Calculated properties

BiAlS3 [Pm] / r2SCAN+rVV10 / bulk modulus B 34 GPa
C49 HfSi2 / r2SCAN / net magnetic moment μ 0.0 μB/atom
SrMg2Ni9 [P4/mbm] / r2SCAN / shear modulus μ 67 GPa / Young's modulus 170 GPa
Sr2Ga2O5 [Ima2] / r2SCAN / volumetric mass density 5.49 g cm⁻³ / decomposition energy (negative if stable) 25 meV atom⁻¹ / cohesive energy 5.18 eV atom⁻¹
Ag2InTe3 [Imm2] / r2SCAN / mean atomic volume 33 A^3/atom
Th3Ni3Sb4 [I-43d] / r2SCAN / enthalpy of formation -1.0 eV atom⁻¹
Mg2FeIr2 [I4/mmm] / r2SCAN / enthalpy of formation -0.3 eV atom⁻¹
UCo4B4 [P42/nmc], dilute Cu solute / r2SCAN / E_sol(Cu) 0.99 eV / heat of solution of copper at its solubility limit 0.99 eV / misfit volume of Cu 1.4 Å3 / enthalpy of solution at saturation relative to that from the pure element 0.00 eV
Ca3SiO5 [P4/ncc] / HSE06 / calculated band-gap energy 5.7 eV
NaLi2Sr8Cu2Si4Cl5 [R-3m] / r2SCAN+rVV10 / shear modulus μ 26 GPa / Young's modulus 62 GPa
HfN [P63/mmc] / r2SCAN / enthalpy of formation -1.9 eV atom⁻¹; vs observed: HfN (B1, Fm-3m): formation enthalpy -88.2 kcal/mol (298 K)
CrSnF7 [Imma] / r2SCAN / enthalpy of formation -2.8 eV atom⁻¹